First-principles data

Calculations on Sr3CaTi4O12 [C2] with HSE06 yield a computed band gap with spin-orbit coupling of 3.62 eV. Calculations on BiInO₃ [Pna2₁] (gap: HSE06, wavelength: 589, thickness: 500) with HSE06 (with r²SCAN's spin-orbit coupling added) yield a computed band gap with spin-orbit coupling of 3.77 eV and a computed excess of the least direct gap over the band gap with spin-orbit coupling of 0.09 eV. Calculations on SrCa₃Mg₄Si₈O₂₄ [P2] with HSE06 yield a computed band gap with spin-orbit coupling of 6.96 eV.